Relaxed structures from a DFT study of C on Si's site next to Si on C's site in SiC (P63mc); 4H polytype

They can include metastable forms, forms that only their symmetry keeps from distorting, and reference structures, such as a clean host or a free molecule. Many lattices were held, and may come from another functional. Learned potentials proposed many of the starting structures, and made any amorphous part.

A supercell with the defect (80 C and 80 Si atoms, charge +1, net moment 1 μB), relaxed in r2SCAN:
160
Lattice="-6.1558 10.6622 0 7.6948 -2.6655 -10.0772 -12.3116 -5.3311 0" pbc="T T T"
Si -0.005 -5.355 -10.062
Si -6.136 -5.3 -10.074
Si -3.069 -5.33 -10.076
Si 1.558 -2.706 -10.062
Si -9.199 -0.004 -10.069
Si -0.002 0 -10.075
Si 3.081 0.031 -10.064
Si -10.759 2.674 -10.067
Si -7.701 2.661 -10.069
Si -4.639 2.675 -10.064
Si -1.563 2.707 -10.062
Si 1.566 2.652 -10.064
Si 4.64 -2.458 -9.97
C -3.286 5.219 -9.971
Si 0.187 5.25 -9.965
C -3.136 5.3 -8.328
C -6.156 -5.33 -8.189
C -3.082 -5.332 -8.189
C -7.697 -2.663 -8.192
C -4.617 -2.664 -8.194
C -1.538 -2.665 -8.194
C 1.538 -2.663 -8.19
C -9.23 -0.003 -8.179
C -6.158 -0.001 -8.19
C -3.078 0.004 -8.194
C 0.002 0.003 -8.192
C 3.08 0.004 -8.181
C -10.772 2.668 -8.182
C -7.701 2.662 -8.18
C -4.634 2.657 -8.183
C -1.538 2.667 -8.189
C 1.543 2.665 -8.18
C -6.173 5.322 -8.182
C 4.622 -2.636 -8.13
C 0.033 5.32 -8.125
Si -6.16 -3.551 -7.567
Si -3.078 -3.556 -7.567
Si -0.003 -3.561 -7.567
Si -4.618 -0.885 -7.567
Si -1.539 -0.887 -7.568
Si 1.536 -0.887 -7.556
Si -3.086 1.782 -7.568
Si -0.001 1.777 -7.556
Si -4.639 4.431 -7.564
Si -1.564 4.442 -7.592
Si -3.094 7.089 -7.591
Si -4.616 -6.214 -7.55
Si -7.688 -0.89 -7.549
Si 4.618 -0.858 -7.515
Si -9.232 1.776 -7.546
Si -6.164 1.77 -7.548
Si 3.082 1.781 -7.545
Si -7.707 4.439 -7.547
Si 1.566 4.428 -7.511
Si 0.015 7.117 -7.531
C -9.235 -3.553 -5.653
C -6.175 -3.562 -5.686
C -3.081 -3.555 -5.677
C -7.694 -0.891 -5.654
C -4.62 -0.886 -5.677
C -1.538 -0.886 -5.677
C 1.538 -0.889 -5.663
C -12.309 1.781 -5.651
C -9.237 1.776 -5.653
C -6.161 1.772 -5.65
C -3.081 1.79 -5.682
C -0.002 1.78 -5.662
C -10.777 4.446 -5.654
C -7.705 4.442 -5.65
C -4.62 4.443 -5.67
C -1.554 4.453 -5.688
C -6.15 7.101 -5.681
C -3.079 7.092 -5.688
C -7.697 -6.211 -5.637
C -10.765 -0.894 -5.636
Si -4.641 -2.677 -5.095
Si -1.527 -2.672 -5.08
Si -3.078 0.017 -5.081
Si -1.544 2.673 -5.054
Si -4.615 7.991 -5.053
Si -9.24 -5.328 -5.027
Si -6.155 -5.325 -5.024
Si -10.773 -2.67 -5.025
Si -7.694 -2.666 -5.03
Si -9.228 0 -5.024
Si -6.154 -0.008 -5.028
Si -0.002 0 -5.044
Si -10.771 2.669 -5.028
Si -7.699 2.664 -5.029
Si -4.62 2.666 -5.045
Si -9.242 5.339 -5.028
Si -6.159 5.33 -5.045
Si -3.085 5.329 -5.043
Si -0.004 5.332 -5.043
Si -1.543 7.993 -5.041
C -4.656 -2.687 -3.24
C -12.313 0 -3.154
C -3.077 0.026 -3.201
C -13.853 2.665 -3.153
C -4.617 2.667 -3.152
C -1.539 2.67 -3.159
C -6.156 5.33 -3.152
C -3.079 5.331 -3.154
C -7.673 7.985 -3.199
C -4.615 7.992 -3.159
C -9.24 -5.333 -3.143
C -10.772 -2.67 -3.141
C -7.692 -2.67 -3.135
C -9.23 -0.002 -3.141
C -6.151 -0.018 -3.124
C -0.002 -0.001 -3.149
C -10.773 2.669 -3.145
C -7.698 2.664 -3.139
C -12.313 5.337 -3.132
C -9.247 5.345 -3.125
Si -3.104 -1.791 -2.745
Si -10.774 -4.445 -2.513
Si -7.703 -4.448 -2.509
Si -12.308 -1.775 -2.523
Si -9.23 -1.78 -2.514
Si -6.136 -1.81 -2.497
Si -13.849 0.889 -2.522
Si -10.771 0.89 -2.52
Si -7.691 0.881 -2.512
Si -4.613 0.889 -2.53
Si -1.54 0.891 -2.537
Si -15.389 3.551 -2.521
Si -12.312 3.557 -2.518
Si -9.238 3.561 -2.513
Si -6.156 3.553 -2.525
Si -3.076 3.556 -2.525
Si -7.693 6.222 -2.529
Si -4.616 6.218 -2.525
Si -10.79 6.254 -2.496
Si -6.154 8.882 -2.534
C -10.772 -4.442 -0.619
C -12.297 -1.766 -0.627
C -9.221 -1.778 -0.622
C -13.843 0.894 -0.627
C -10.763 0.895 -0.626
C -7.677 0.868 -0.62
C -4.623 0.909 -0.625
C -1.516 0.912 -0.632
C -15.379 3.553 -0.624
C -12.304 3.566 -0.625
C -9.243 3.582 -0.621
C -6.155 3.552 -0.627
C -3.071 3.559 -0.626
C -13.869 6.209 -0.617
C -7.678 6.2 -0.624
C -4.612 6.22 -0.626
Si -9.49 8.73 -0.552
C -6.121 8.892 -0.628
C -6.073 -1.894 -0.544
C -10.83 6.356 -0.545
Si -15.379 0.009 -0.001
Si -12.302 0.01 -0.003
Si -9.229 -0.003 -0.001
Si -13.842 2.671 0
Si -10.772 2.673 -0.002

A supercell with the defect (48 C and 48 Si atoms, charge +1, net moment 1 μB), relaxed in r2SCAN:
96
Lattice="9.2337 5.3311 0 -9.2337 5.3311 0 0 5.3311 10.0772" pbc="T T T"
Si -0.014 0.056 0.011
Si -6.124 5.308 0.01
Si -3.055 5.291 0.015
Si 3.079 5.323 0.009
Si 6.139 5.357 0.014
Si -4.581 7.988 0.004
Si -1.544 8.044 0.005
Si 1.545 8.041 0.001
Si 4.617 7.972 0.016
C -1.765 2.585 0.112
Si 1.708 2.571 0.106
Si 0 5.553 0.085
C -1.603 2.637 1.753
C -6.146 5.323 1.897
C -3.081 5.324 1.89
C -0.001 5.339 1.928
C 3.073 5.322 1.893
C 6.142 5.322 1.893
C -4.614 7.988 1.892
C -1.541 7.997 1.889
C 1.535 7.997 1.888
C 4.604 7.985 1.898
C -0.002 10.663 1.888
C 1.579 2.642 1.959
Si -0.021 1.782 2.477
Si -4.617 4.428 2.531
Si -1.559 4.42 2.494
Si 1.551 4.437 2.542
Si 4.613 4.431 2.53
Si -3.082 7.099 2.515
Si -0.003 7.132 2.541
Si 3.075 7.101 2.522
Si 6.135 7.093 2.523
Si -1.548 9.78 2.514
Si 1.543 9.779 2.519
Si -6.129 7.087 2.567
C -1.543 4.428 4.396
C 1.537 4.447 4.428
C -6.147 7.098 4.446
C -3.092 7.094 4.395
C -0.003 7.11 4.417
C 3.084 7.099 4.408
C 6.157 7.099 4.417
C -4.618 9.765 4.423
C -1.544 9.773 4.399
C 1.539 9.776 4.406
C 4.618 9.765 4.424
C -0.017 12.46 4.373
Si -3.078 5.327 5.037
Si -0.01 5.332 5.041
Si 3.08 5.329 5.045
Si -7.701 7.999 5.031
Si -1.565 7.989 4.989
Si 1.552 7.994 5.013
Si 4.618 7.989 5.042
Si 7.689 7.996 5.034
Si -3.079 10.652 5.045
Si -0.006 10.686 4.987
Si 3.08 10.654 5.05
Si -4.612 7.992 5.055
C -1.577 7.984 6.845
C -0.016 5.347 6.944
C -4.611 7.994 6.946
C 1.556 7.989 6.893
C 4.62 7.99 6.932
C -3.073 10.645 6.949
C -6.153 10.662 6.93
C -0.003 10.701 6.866
C 3.074 10.655 6.938
C 6.158 10.669 6.935
C -1.541 13.335 6.922
C 1.532 13.334 6.924
Si -0.028 8.894 7.332
Si -1.539 11.561 7.542
Si 1.534 11.557 7.538
Si 1.542 6.221 7.555
Si -1.554 6.261 7.573
Si -6.154 8.885 7.553
Si -3.059 8.858 7.584
Si 3.079 8.878 7.555
Si 6.157 8.893 7.552
Si -4.612 11.543 7.56
Si 4.611 11.547 7.564
Si -0.007 14.23 7.553
C 6.17 8.912 9.45
C -1.553 11.587 9.448
C 1.55 11.573 9.443
C 1.575 6.177 9.456
C -1.583 6.375 9.524
Si -0.243 8.712 9.53
C -2.998 8.771 9.536
C -6.136 8.877 9.45
C 3.114 8.876 9.454
C -4.589 11.525 9.456
C 4.603 11.542 9.458
C -0.011 14.256 9.451

A supercell with the defect (48 C and 48 Si atoms, charge +1, net moment 1 μB), relaxed in HSE06:
96
Lattice="9.2337 5.3311 0 -9.2337 5.3311 0 0 5.3311 10.0772" pbc="T T T"
Si -0.015 0.058 0.011
Si -6.124 5.309 0.009
Si -3.054 5.285 0.015
Si 3.082 5.322 0.009
Si 6.14 5.356 0.014
Si -4.579 7.987 0.004
Si -1.543 8.042 0.005
Si 1.546 8.044 0
Si 4.618 7.972 0.015
C -1.771 2.578 0.114
Si 1.714 2.573 0.112
Si 0.006 5.566 0.089
C -1.604 2.636 1.744
C -6.147 5.323 1.898
C -3.082 5.324 1.89
C 0 5.335 1.925
C 3.073 5.322 1.894
C 6.142 5.321 1.893
C -4.614 7.988 1.892
C -1.541 7.995 1.889
C 1.535 7.997 1.887
C 4.604 7.985 1.899
C -0.002 10.663 1.888
C 1.58 2.643 1.962
Si -0.023 1.783 2.475
Si -4.617 4.428 2.531
Si -1.561 4.417 2.49
Si 1.552 4.437 2.543
Si 4.614 4.43 2.53
Si -3.082 7.098 2.514
Si -0.002 7.131 2.541
Si 3.075 7.1 2.522
Si 6.136 7.092 2.522
Si -1.548 9.779 2.514
Si 1.543 9.778 2.518
Si -6.128 7.086 2.569
C -1.543 4.427 4.394
C 1.536 4.448 4.428
C -6.147 7.098 4.448
C -3.093 7.093 4.394
C -0.003 7.109 4.417
C 3.083 7.1 4.408
C 6.157 7.098 4.418
C -4.619 9.764 4.424
C -1.544 9.773 4.399
C 1.539 9.776 4.406
C 4.618 9.765 4.424
C -0.018 12.461 4.371
Si -3.078 5.327 5.036
Si -0.011 5.332 5.041
Si 3.079 5.33 5.045
Si -7.701 7.999 5.03
Si -1.566 7.988 4.987
Si 1.551 7.994 5.013
Si 4.618 7.989 5.041
Si 7.688 7.996 5.034
Si -3.079 10.651 5.046
Si -0.006 10.687 4.985
Si 3.08 10.654 5.049
Si -4.612 7.992 5.056
C -1.578 7.985 6.843
C -0.017 5.349 6.946
C -4.611 7.995 6.948
C 1.554 7.991 6.895
C 4.619 7.991 6.933
C -3.073 10.645 6.95
C -6.154 10.663 6.931
C -0.003 10.703 6.864
C 3.074 10.656 6.939
C 6.159 10.67 6.936
C -1.541 13.335 6.923
C 1.531 13.335 6.924
Si -0.031 8.898 7.325
Si -1.539 11.561 7.541
Si 1.534 11.558 7.536
Si 1.541 6.223 7.555
Si -1.555 6.264 7.575
Si -6.154 8.886 7.553
Si -3.059 8.858 7.586
Si 3.078 8.879 7.555
Si 6.156 8.893 7.552
Si -4.612 11.544 7.56
Si 4.611 11.548 7.564
Si -0.008 14.231 7.553
C 6.171 8.911 9.45
C -1.55 11.581 9.448
C 1.552 11.573 9.441
C 1.574 6.182 9.457
C -1.585 6.385 9.529
Si -0.25 8.697 9.528
C -2.992 8.766 9.54
C -6.135 8.878 9.45
C 3.115 8.877 9.454
C -4.587 11.524 9.456
C 4.603 11.541 9.458
C -0.012 14.258 9.451

A supercell with the defect (48 C and 48 Si atoms, charge +1, net moment 1 μB), relaxed in PBEsol:
96
Lattice="9.2337 5.3311 0 -9.2337 5.3311 0 0 5.3311 10.0772" pbc="T T T"
Si -0.017 0.063 0.009
Si -6.124 5.306 0.01
Si -3.053 5.287 0.013
Si 3.076 5.322 0.008
Si 6.139 5.358 0.014
Si -4.581 7.988 0.003
Si -1.545 8.044 0.005
Si 1.541 8.042 0
Si 4.615 7.973 0.016
C -1.781 2.577 0.118
Si 1.708 2.566 0.102
Si -0.005 5.547 0.084
C -1.606 2.636 1.734
C -6.147 5.323 1.898
C -3.082 5.323 1.89
C -0.002 5.34 1.932
C 3.073 5.322 1.893
C 6.143 5.322 1.893
C -4.615 7.988 1.891
C -1.542 7.996 1.889
C 1.534 7.996 1.888
C 4.604 7.985 1.899
C -0.002 10.662 1.887
C 1.579 2.642 1.961
Si -0.026 1.786 2.471
Si -4.617 4.429 2.532
Si -1.559 4.416 2.491
Si 1.548 4.437 2.541
Si 4.612 4.43 2.53
Si -3.083 7.099 2.514
Si -0.004 7.13 2.543
Si 3.073 7.1 2.522
Si 6.135 7.093 2.525
Si -1.547 9.78 2.514
Si 1.542 9.779 2.518
Si -6.129 7.087 2.569
C -1.543 4.426 4.394
C 1.536 4.448 4.429
C -6.146 7.098 4.449
C -3.093 7.093 4.394
C -0.002 7.111 4.419
C 3.085 7.099 4.407
C 6.158 7.098 4.419
C -4.618 9.764 4.423
C -1.543 9.774 4.399
C 1.54 9.776 4.406
C 4.619 9.765 4.425
C -0.018 12.462 4.368
Si -3.076 5.327 5.038
Si -0.011 5.333 5.042
Si 3.08 5.329 5.044
Si -7.701 7.998 5.029
Si -1.565 7.989 4.987
Si 1.553 7.994 5.012
Si 4.619 7.989 5.042
Si 7.689 7.996 5.036
Si -3.078 10.65 5.048
Si -0.005 10.688 4.985
Si -4.61 7.992 5.057
Si 3.08 10.653 5.05
C -1.577 7.985 6.843
C -0.017 5.349 6.946
C -4.608 7.996 6.949
C 1.56 7.987 6.892
C 4.622 7.99 6.932
C -6.153 10.662 6.929
C -0.002 10.703 6.865
C 3.075 10.655 6.938
C 6.161 10.671 6.938
C -1.54 13.334 6.923
C 1.531 13.335 6.923
C -3.072 10.644 6.951
Si -0.023 8.893 7.328
Si -1.538 11.561 7.545
Si 1.535 11.557 7.538
Si 1.542 6.221 7.555
Si -1.553 6.266 7.58
Si -6.153 8.885 7.552
Si -3.056 8.859 7.592
Si 3.08 8.878 7.554
Si 6.158 8.893 7.552
Si -4.611 11.543 7.56
Si 4.612 11.548 7.563
Si -0.007 14.231 7.553
C -6.135 8.875 9.449
C 6.17 8.916 9.449
C -1.557 11.592 9.448
C 1.55 11.575 9.441
C 1.579 6.171 9.455
C -1.583 6.401 9.533
Si -0.247 8.71 9.532
C -2.986 8.761 9.543
C 3.115 8.876 9.451
C -4.588 11.523 9.456
C 4.603 11.542 9.458
C -0.013 14.261 9.45

A supercell with the defect (48 C and 48 Si atoms, charge +1, net moment 1 μB), relaxed in RPBE:
96
Lattice="9.2337 5.3311 0 -9.2337 5.3311 0 0 5.3311 10.0772" pbc="T T T"
Si -0.017 0.061 0.009
Si -6.124 5.307 0.01
Si -3.054 5.288 0.013
Si 3.077 5.322 0.008
Si 6.139 5.357 0.013
Si -4.581 7.988 0.003
Si -1.544 8.043 0.005
Si 1.542 8.041 0
Si 4.615 7.974 0.015
C -1.774 2.58 0.116
Si 1.708 2.568 0.103
Si -0.002 5.548 0.084
C -1.604 2.636 1.742
C -6.147 5.323 1.898
C -3.082 5.323 1.89
C -0.002 5.338 1.931
C 3.073 5.322 1.893
C 6.143 5.322 1.893
C -4.615 7.988 1.891
C -1.542 7.996 1.889
C 1.534 7.996 1.887
C 4.604 7.985 1.899
C -0.002 10.662 1.887
C 1.578 2.642 1.961
Si -0.025 1.785 2.473
Si -4.617 4.428 2.532
Si -1.559 4.417 2.493
Si 1.548 4.437 2.542
Si 4.612 4.43 2.53
Si -3.083 7.098 2.515
Si -0.004 7.13 2.542
Si 3.074 7.1 2.522
Si 6.136 7.093 2.526
Si -1.547 9.779 2.514
Si 1.542 9.778 2.518
Si -6.129 7.087 2.568
C -1.543 4.427 4.395
C 1.536 4.448 4.429
C -6.147 7.098 4.448
C -3.093 7.093 4.394
C -0.002 7.11 4.418
C 3.085 7.099 4.407
C 6.157 7.098 4.419
C -4.618 9.764 4.423
C -1.543 9.774 4.399
C 1.54 9.776 4.406
C 4.618 9.765 4.424
C -0.018 12.462 4.369
Si -3.076 5.327 5.038
Si -0.011 5.332 5.042
Si 3.08 5.329 5.044
Si -7.701 7.998 5.029
Si -1.564 7.989 4.987
Si 1.552 7.994 5.012
Si 4.619 7.989 5.042
Si 7.689 7.995 5.035
Si -3.078 10.65 5.047
Si -0.005 10.687 4.986
Si 3.08 10.654 5.05
Si -4.611 7.992 5.057
C -1.578 7.984 6.845
C -0.017 5.348 6.946
C -4.609 7.996 6.948
C 1.559 7.988 6.893
C 4.621 7.99 6.933
C -6.154 10.662 6.93
C -0.002 10.703 6.866
C 3.075 10.655 6.938
C 6.161 10.67 6.937
C -1.54 13.334 6.923
C 1.531 13.335 6.923
C -3.072 10.644 6.951
Si -0.025 8.894 7.33
Si -1.539 11.56 7.544
Si 1.535 11.557 7.538
Si 1.542 6.221 7.555
Si -1.552 6.264 7.579
Si -6.154 8.885 7.552
Si -3.057 8.859 7.59
Si 3.079 8.878 7.554
Si 6.157 8.893 7.552
Si -4.612 11.543 7.56
Si 4.612 11.548 7.564
Si -0.007 14.231 7.554
C -6.135 8.876 9.449
C 6.17 8.914 9.449
C -1.556 11.59 9.447
C 1.551 11.574 9.441
C 1.577 6.173 9.454
C -1.582 6.391 9.529
Si -0.243 8.712 9.53
C -2.991 8.766 9.54
C 3.115 8.877 9.451
C -4.588 11.524 9.455
C 4.603 11.542 9.457
C -0.013 14.26 9.45
